According to HSE06 hybrid DFT, the (0001) surface of Cs2TaBr6 [P-3m1] (12.5 Å film) has a work function Φ of 3.35 eV.
According to r²SCAN+D3(BJ), Ga(Zn) in Sr2ZnIn2 [C2/m] (site fraction 1/6) has a substitutional energy of -0.52 eV.
According to r2SCAN meta-GGA, Li2ScSbS4 [P2/m] has a compression modulus of 54 GPa.
At the HSEsol level, N(i) (q = 0) in Ni5Si [Cmmm] (36-atom supercell) shows a maximum spin magnetic moment on a single atom of 0.848 Bohr magnetons.
According to r2SCAN meta-GGA, Ge(Ga) (site 1 of 3) in Ga3AlP2Sb2 [R3m] (site fraction 1/12) has a substitutional energy of 1.36 eV.
At the MACE-MPA-0 (machine-learned potential) level, Pb5CdSe6 [C2/m] shows a V/N of 29.1 A^3/atom.
According to r²SCAN+D3(BJ), Pt4SeS5Te2 [P1] has a formation energy per atom of -0.45 eV atom⁻¹.
According to r2SCAN meta-GGA, Pd(Sc) (q = 0) (8-fold site) in Sc4PdGa3 [P4/mmm] (relative to the pure elements, supercell of 32 atoms) has a defect formation enthalpy ΔH_f of 0.29 eV.
According to DFT (PBEsol), V(Zr) (q = 0) in Zr3CoPtNiAl3 [P3] (27-atom supercell) has a density of states within about 0.4 eV of the Fermi energy of 0.612 states/eV per atom.
According to BEEF-vdW, Ti5Pt3 [P-4m2] has a density of states within about 0.4 eV of the Fermi energy of 0.941 states/eV per atom.
According to HISS, Pd5Ag [P4/mmm] has a density of states within about 0.2 eV of the Fermi energy of 0.921 states/eV per atom.
At the DFT (PBEsol) level, Ru(Rh) in Hf2Ti3Rh [R-3m] (site fraction 1/4) shows a density of states within about 0.4 eV of the Fermi energy of 1.224 states/eV per atom.